Calculated properties

Formula; Space group; Functional; Hull distance [meV atom⁻¹]; Energy of cohesion [eV/atom]; ρ [g/cm3]; ΔE_f with SOC [eV/atom]
Cs₂SnS₄; C2/m, monoclinic; r²SCAN+rVV10; 18; 3.46; 3.61; -0.983